Calculated properties

rhombohedral lead hafnium oxide (PbHfO3) (space group R3c, No. 161)
functional: r2SCAN, for one domain at 0 K
absolute value of the piezoelectric charge constant d33 along the c axis: 26.2 pC/N

α-NaVO3
functional: a symmetry test for piezoelectricity
absolute value of the piezoelectric charge constant d33 along the c axis: 0.0 pC/N
maximum electromechanical coupling coefficient k_t²: 0.0 %
piezoelectric charge coefficient d33 along the direction of its maximum: 0.0 pC/N
highest longitudinal piezoelectric stress constant: 0.00 C/m²
maximum effective transverse piezoelectric coefficient e31,f: 0.00 C/m²
largest g33 over all crystal orientations: 0 mV m/N

rhombohedral CsTa(BO3)2 (space group R-3m, No. 166)
functional: a symmetry test for piezoelectricity
absolute value of the piezoelectric charge constant d33 along the c axis: 0.0 pC/N
maximum electromechanical coupling coefficient k_t²: 0.0 %
piezoelectric charge coefficient d33 along the direction of its maximum: 0.0 pC/N
highest longitudinal piezoelectric stress constant: 0.00 C/m²
maximum effective transverse piezoelectric coefficient e31,f: 0.00 C/m²
largest g33 over all crystal orientations: 0 mV m/N

trigonal CsPbClF2 (space group P3m1, No. 156)
functional: PBEsol, for one domain at 0 K
absolute value of the piezoelectric charge constant d33 along the c axis: 2.7 pC/N

chalcopyrite NaPN2
functional: r2SCAN, for one domain at 0 K
absolute value of the piezoelectric charge constant d33 along the c axis: 0.0 pC/N

RbSr(CO3)F (space group P-6m2)
functional: r2SCAN, for one domain at 0 K
absolute value of the piezoelectric charge constant d33 along the c axis: 0.0 pC/N

iodide sodalite (Na4Al3Si3O12I)
functional: r2SCAN, for one domain at 0 K
absolute value of the piezoelectric charge constant d33 along the c axis: 0.0 pC/N

wurtzite BeS (space group P63mc, No. 186)
functional: r2SCAN, for one domain at 0 K
absolute value of the piezoelectric charge constant d33 along the c axis: 1.5 pC/N

monoclinic Li2CaSiO4 (space group Pc, No. 7)
functional: PBEsol, for one domain at 0 K
absolute value of the piezoelectric charge constant d33 along the c axis: 22.4 pC/N

trigonal Cs3Ta3O6(BO3)2 (space group P31m, No. 157)
functional: r2SCAN, for one domain at 0 K
absolute value of the piezoelectric charge constant d33 along the c axis: 72.5 pC/N

orthorhombic KSCN
functional: a symmetry test for piezoelectricity
absolute value of the piezoelectric charge constant d33 along the c axis: 0.0 pC/N
maximum electromechanical coupling coefficient k_t²: 0.0 %
piezoelectric charge coefficient d33 along the direction of its maximum: 0.0 pC/N
highest longitudinal piezoelectric stress constant: 0.00 C/m²
maximum effective transverse piezoelectric coefficient e31,f: 0.00 C/m²
largest g33 over all crystal orientations: 0 mV m/N

orthorhombic ordered Hf0.5Zr0.5O2 (space group P21212, No. 18)
functional: r2SCAN, for one domain at 0 K
absolute value of the piezoelectric charge constant d33 along the c axis: 0.0 pC/N

trigonal BaGaO(BO3) (space group P3, No. 143)
functional: r2SCAN, for one domain at 0 K
absolute value of the piezoelectric charge constant d33 along the c axis: 50.8 pC/N

hexagonal CdTe
functional: r2SCAN, for one domain at 0 K
absolute value of the piezoelectric charge constant d33 along the c axis: 2.0 pC/N

Na3PS4 (space group Pmn21)
functional: r2SCAN+rVV10, for one domain at 0 K
absolute value of the piezoelectric charge constant d33 along the c axis: 44.7 pC/N

monoclinic LiAl2Se3I (space group Cm, No. 8)
functional: r2SCAN+rVV10, for one domain at 0 K
absolute value of the piezoelectric charge constant d33 along the c axis: 0.3 pC/N

hexagonal KCa(CO3)F (space group P-6m2, No. 187)
functional: r2SCAN, for one domain at 0 K
absolute value of the piezoelectric charge constant d33 along the c axis: 0.0 pC/N

orthorhombic barium titanium oxide (Ba3Ti2O7) (space group Fmm2, No. 42)
functional: r2SCAN, for one domain at 0 K
absolute value of the piezoelectric charge constant d33 along the c axis: 23.7 pC/N

CsNbMoO6 (space group P41)
functional: r2SCAN, for one domain at 0 K
absolute value of the piezoelectric charge constant d33 along the c axis: 30.2 pC/N

tetragonal Zr3GeO8 (space group I-42m, No. 121)
functional: PBEsol, for one domain at 0 K
absolute value of the piezoelectric charge constant d33 along the c axis: 0.0 pC/N

monoclinic MgAlSiN3 (space group Cc, No. 9)
functional: PBEsol, for one domain at 0 K
absolute value of the piezoelectric charge constant d33 along the c axis: 8.5 pC/N

tetragonal AgGaSiSe4 (space group I-4, No. 82)
functional: r2SCAN, for one domain at 0 K
absolute value of the piezoelectric charge constant d33 along the c axis: 0.0 pC/N

tetragonal lithium terbium chromium oxide (LiTbCr2O8) (space group P-4n2, No. 118)
functional: r2SCAN, for one domain at 0 K
absolute value of the piezoelectric charge constant d33 along the c axis: 0.0 pC/N

hexagonal RbCa(CO3)F (space group P-6m2, No. 187)
functional: r2SCAN, for one domain at 0 K
absolute value of the piezoelectric charge constant d33 along the c axis: 0.0 pC/N